First-principles data

Calculations on UCoC2 (P4/nmm) with DFT (PBEsol) yield a PBEsol orientation-averaged coefficient of linear thermal expansion α at room temperature in the full quasiharmonic approximation of 6.5 10⁻⁶/K and a PBEsol share of the thermal expansion from γ > 0 modes offset by γ < 0 modes at room temperature of 0.00 %.
Calculations on orthorhombic NiZn₂ (Cmcm) with DFT (PBEsol) yield a PBEsol orientation-averaged coefficient of linear thermal expansion α at room temperature in the full quasiharmonic approximation of 17.4 10⁻⁶/K, a PBEsol share of the thermal expansion from γ > 0 modes offset by γ < 0 modes at room temperature of 0.00 %, a lowest principal value of the thermal expansion tensor at room temperature from PBEsol of 7.4 10⁻⁶/K and a largest eigenvalue of the PBEsol thermal expansion tensor αij at room temperature of 20.6 10⁻⁶/K.
With DFT (PBEsol), we obtain for triclinic Zn₅Be₄Fe₃Si₆O₂₄ (P1) a PBEsol orientation-averaged coefficient of linear thermal expansion α at room temperature in the full quasiharmonic approximation of 1.7 10⁻⁶/K and a PBEsol share of the thermal expansion from γ > 0 modes offset by γ < 0 modes at room temperature of 48 %.
With DFT (PBEsol), we obtain for cubic Mg₄B₆O₁₃ (I4̄3m) a PBEsol orientation-averaged coefficient of linear thermal expansion α at room temperature in the full quasiharmonic approximation of 3.2 10⁻⁶/K and a PBEsol share of the thermal expansion from γ > 0 modes offset by γ < 0 modes at room temperature of 14 %.
With DFT (PBEsol), we obtain for Nd2Zn6Ge3 (P-62m) a PBEsol orientation-averaged coefficient of linear thermal expansion α at room temperature in the full quasiharmonic approximation of 18.0 10⁻⁶/K and a PBEsol share of the thermal expansion from γ > 0 modes offset by γ < 0 modes at room temperature of 0.00 %.